Simulation summary

| Formula | Symmetry | Method | Result |
|---|---|---|---|
| Cu2FeGeS4 | Pmn21 | hybrid DFT (HSE06) | calculated least direct gap 2.08 eV |
| LaTa(PO4)2(SO4) | Cc | hybrid DFT (HSE06) | calculated least direct gap 4.79 eV; calculated band gap with spin-orbit coupling 4.74 eV; calculated least direct gap with spin-orbit coupling 4.74 eV |
| Ca2AlRuO6 (calcium aluminum ruthenium oxide) | P4/mmm | hybrid DFT (HSE06) | calculated least direct gap 2.30 eV |
| C14H10Cl2N2 | P21/c | hybrid DFT (HSE06) | calculated least direct gap 3.14 eV; calculated band gap with spin-orbit coupling 2.92 eV |